r²SCAN+U shifted to the HSE06 gap run on K2MnV4O12 [P2_1/c, no. 14] finished: calculated E_onset − Eg = 0.16 eV, direct absorption edge (α = 10 μm⁻¹) = 4.24 eV, α_direct at λ = 589 nm = 0.00 per μm, ideal solar cell efficiency for a 0.5 μm thick absorber with direct absorption only = 8.1 %
r²SCAN+rVV10 shifted to the HSE06 gap run on tetragonal TlSe [I4/mcm, no. 140] finished: calculated E_onset − Eg = 0.86 eV, direct absorption edge (α = 10 μm⁻¹) = 1.89 eV, α_direct at λ = 589 nm = 12 per μm, ideal solar cell efficiency for a 0.5 μm thick absorber with direct absorption only = 6.5 %
r²SCAN shifted to the HSE06 gap run on Fe2Si3 [Pbcn, no. 60] finished: calculated E_onset − Eg = 0.45 eV, direct absorption edge (α = 10 μm⁻¹) = 1.95 eV, α_direct at λ = 589 nm = 24 per μm, ideal solar cell efficiency for a 0.5 μm thick absorber with direct absorption only = 20.3 %
r²SCAN shifted to the HSE06 gap run on YNbON2 [P1, no. 1] finished: calculated E_onset − Eg = 0.47 eV, direct absorption edge (α = 10 μm⁻¹) = 3.07 eV, α_direct at λ = 589 nm = 0.00 per μm, ideal solar cell efficiency for a 0.5 μm thick absorber with direct absorption only = 6.4 %
r²SCAN+U shifted to the HSE06 gap run on Ni3VSb2(PO4)6 [R3, no. 146] finished: calculated E_onset − Eg = 0.06 eV, direct absorption edge (α = 10 μm⁻¹) = 1.95 eV, α_direct at λ = 589 nm = 5.8 per μm, ideal solar cell efficiency for a 0.5 μm thick absorber with direct absorption only = 25.2 %
r²SCAN+rVV10 shifted to the HSE06 gap run on Ba2LaAlTe5 [Cmc2_1, no. 36] finished: calculated E_onset − Eg = 0.28 eV, direct absorption edge (α = 10 μm⁻¹) = 3.14 eV, α_direct at λ = 589 nm = 1.8 per μm, ideal solar cell efficiency for a 0.5 μm thick absorber with direct absorption only = 21.4 %
r²SCAN+U shifted to the HSE06 gap run on Ca2FeMoO6 [C2/m, no. 12] finished: calculated E_onset − Eg = 0.18 eV, direct absorption edge (α = 10 μm⁻¹) = 1.50 eV, α_direct at λ = 589 nm = 0.67 per μm, ideal solar cell efficiency for a 0.5 μm thick absorber with direct absorption only = 23.0 %
r²SCAN+rVV10 shifted to the HSE06 gap run on C10H8CoN6O4S2 [P-1, no. 2] finished: calculated E_onset − Eg = 0.28 eV, direct absorption edge (α = 10 μm⁻¹) = 2.90 eV, α_direct at λ = 589 nm = 0.39 per μm, ideal solar cell efficiency for a 0.5 μm thick absorber with direct absorption only = 15.4 %
r²SCAN+U shifted to the HSE06 gap run on NaTiO2 [C2/m] finished: calculated E_onset − Eg = 0.17 eV, direct absorption edge (α = 10 μm⁻¹) = 2.72 eV, α_direct at λ = 589 nm = 0.00 per μm, ideal solar cell efficiency for a 0.5 μm thick absorber with direct absorption only = 12.5 %
r²SCAN shifted to the HSE06 gap run on Cu2SiS3 [Fdd2, no. 43] finished: calculated E_onset − Eg = 0.26 eV, direct absorption edge (α = 10 μm⁻¹) = 3.07 eV, α_direct at λ = 589 nm = 0.00 per μm, ideal solar cell efficiency for a 0.5 μm thick absorber with direct absorption only = 14.0 %
r²SCAN+rVV10 shifted to the HSE06 gap run on Rb2USnSe4 [P2/m, no. 10] finished: calculated E_onset − Eg = 0.37 eV, direct absorption edge (α = 10 μm⁻¹) = 2.31 eV, α_direct at λ = 589 nm = 2.4 per μm, ideal solar cell efficiency for a 0.5 μm thick absorber with direct absorption only = 19.4 %
r²SCAN+rVV10 shifted to the HSE06 gap run on AgAlSnTe4 [I-4, no. 82] finished: calculated E_onset − Eg = 0.46 eV, direct absorption edge (α = 10 μm⁻¹) = 1.98 eV, α_direct at λ = 589 nm = 24 per μm, ideal solar cell efficiency for a 0.5 μm thick absorber with direct absorption only = 19.2 %